Computed values

rMS-RPBEl gives Y₆MoO₁₂ [R3̄, No. 148] (remark: doubtful) an electron effective mass of 5.93 m_e. vdW-DF gives C₂₆H₁₂S₈ [P1̄, No. 2] (under 2 GPa pressure) (remark: doubtful) an electron effective mass of 1.91 m_e.